First-principles data

| Crystal | Symmetry | Case | Method | Surface formation energy [J/m²] |
|---|---|---|---|---|
| Cr6PdGa4 | I4/mmm | (001) surface | r²SCAN | 1.3 |